{"compound": "Ti2Nb3", "space_group": "I4/mmm", "method": "r²SCAN", "density [g/cm³]": 7.10, "states at Fermi level [per eV per atom]": 1.92}